Computed values

According to MACE-MPA-0 (machine-learned potential), SrHfS3 (Pm-3m) has a frequency of the lowest Γ-point optical mode (negative values denote imaginary frequencies) of -59.72 cm^-1.